DFT results

1. Ba₄O₁₂Sc₃U in #229: r2SCAN nearest-neighbour U–O distance 2.06 Å, nearest-neighbour Sc–O distance 2.10 Å, nearest-neighbour Ba–O distance 2.97 Å
2. BrMgO₂Sb in #11: r2SCAN+rVV10 nearest-neighbour Sb–O distance 2.02 Å, nearest-neighbour Mg–O distance 2.06 Å, nearest-neighbour Mg–Br distance 2.60 Å
3. Ag₃Ba₂GaIn₄ in #115: r2SCAN nearest-neighbour Ag–In distance 2.81 Å, nearest-neighbour In–Ga distance 2.81 Å, nearest-neighbour Ba–In distance 3.65 Å
4. CePa₈ in #139: r2SCAN smallest protactinium–protactinium separation d_min 3.27 Å, nearest-neighbour Ce–Pa distance 3.30 Å
5. InNb₁₀Sn₃Ti₂ in #47: r2SCAN smallest niobium–niobium separation d_min 2.57 Å, smallest titanium–titanium separation d_min 2.65 Å, nearest-neighbour Ti–Sn distance 2.94 Å, nearest-neighbour Nb–Sn distance 2.95 Å, nearest-neighbour Ti–In distance 2.95 Å
6. Sc2ZrPdO in P4/mmm: r2SCAN nearest-neighbour Sc–O distance 2.16 Å, nearest-neighbour Zr–O distance 2.22 Å, nearest-neighbour Zr–Pd distance 3.05 Å
7. Pd2AuZn5 in I4/mmm: r2SCAN nearest-neighbour Pd–Zn distance 2.62 Å, nearest-neighbour Au–Zn distance 2.74 Å, smallest zinc–zinc separation d_min 2.74 Å
8. Mg3Au4Al4 in Immm: r2SCAN nearest-neighbour Au–Al distance 2.51 Å, nearest-neighbour Mg–Au distance 2.90 Å
9. BaSr3Pd in Pc: r2SCAN+rVV10 nearest-neighbour Sr–Pd distance 2.99 Å, nearest-neighbour Ba–Pd distance 3.02 Å
10. Fe2NiRuP2 in Pmc21: r2SCAN nearest-neighbour Fe–P distance 2.16 Å, nearest-neighbour Ni–P distance 2.21 Å, nearest-neighbour Ru–P distance 2.31 Å
11. Ge₃SSc₈Se₄ in #166: r2SCAN nearest-neighbour Sc–Ge distance 2.67 Å, nearest-neighbour Sc–S distance 2.69 Å, nearest-neighbour Sc–Se distance 2.78 Å
12. IO₉SmV₂ in #57: r2SCAN nearest-neighbour V–O distance 1.63 Å, nearest-neighbour I–O distance 1.79 Å, nearest-neighbour Sm–O distance 2.36 Å
13. Ge₂MoNi₉ in #123: r2SCAN nearest-neighbour Ni–Ge distance 2.48 Å, nearest-neighbour Mo–Ni distance 2.51 Å, smallest nickel–nickel separation d_min 2.51 Å
14. Ag₂Mg₃Y₂ in #12: r2SCAN nearest-neighbour Mg–Ag distance 2.77 Å, nearest-neighbour Y–Ag distance 3.04 Å
15. ScIrGa in Pnma: r2SCAN nearest-neighbour Ir–Ga distance 2.51 Å, nearest-neighbour Sc–Ir distance 2.69 Å
16. Al₂O₆Te in #150: r2SCAN nearest-neighbour Al–O distance 1.88 Å, nearest-neighbour Te–O distance 1.91 Å
17. C₃Dy₂O₉ in #199: r2SCAN nearest-neighbour C–O distance 1.27 Å, nearest-neighbour Dy–O distance 2.34 Å
18. Sc2AgAl in P4/mmm: r2SCAN nearest-neighbour Sc–Ag distance 2.94 Å, nearest-neighbour Sc–Al distance 2.96 Å
19. BiInMg₂ in #123: r2SCAN+rVV10 nearest-neighbour Mg–Bi distance 3.21 Å, nearest-neighbour Mg–In distance 3.21 Å
20. Ca10V6O25 in P-6: r2SCAN nearest-neighbour V–O distance 1.69 Å, nearest-neighbour Ca–O distance 2.20 Å
21. CuHfScZn in #99: r2SCAN nearest-neighbour Hf–Cu distance 2.78 Å, nearest-neighbour Sc–Cu distance 2.82 Å, nearest-neighbour Hf–Zn distance 2.85 Å
22. Pd13Ga5 in C2/m: r2SCAN nearest-neighbour Pd–Ga distance 2.51 Å
23. Er₅Ga₃ in #193: r2SCAN nearest-neighbour Er–Ga distance 2.93 Å
24. Co₃Pd in #187: r2SCAN smallest cobalt–cobalt separation d_min 2.44 Å, smallest palladium–palladium separation d_min 2.59 Å
25. Y4RuPt in C2/c: r2SCAN nearest-neighbour Y–Ru distance 2.80 Å, nearest-neighbour Y–Pt distance 2.91 Å
26. MnNb₃Rh₄ in #51: r2SCAN nearest-neighbour Mn–Rh distance 2.71 Å, nearest-neighbour Nb–Rh distance 2.71 Å
27. C₁₅H₆F₄Hg₂N₂O in #4: r2SCAN+rVV10 nearest-neighbour C–H distance 1.08 Å, nearest-neighbour C–N distance 1.16 Å, nearest-neighbour C–O distance 1.22 Å, nearest-neighbour C–F distance 1.33 Å, smallest carbon–carbon separation d_min 1.38 Å, nearest-neighbour Hg–C distance 2.05 Å
28. Co3GaC in Pm-3m: r2SCAN nearest-neighbour Co–C distance 1.86 Å, nearest-neighbour Co–Ga distance 2.64 Å
29. Fe₂LaO₈Sr₃ in #38: r2SCAN+U nearest-neighbour Fe–O distance 1.88 Å, nearest-neighbour La–O distance 2.31 Å, nearest-neighbour Sr–O distance 2.43 Å
30. Br₆Cs₃Np in #14: r2SCAN+rVV10 nearest-neighbour Np–Br distance 2.88 Å, nearest-neighbour Cs–Br distance 3.47 Å
31. Ni₉Si₃Y in #12: r2SCAN nearest-neighbour Ni–Si distance 2.30 Å, nearest-neighbour Y–Ni distance 2.81 Å
32. Ba3Zr2O6 in I4/mmm: r2SCAN nearest-neighbour Zr–O distance 2.08 Å, nearest-neighbour Ba–O distance 2.65 Å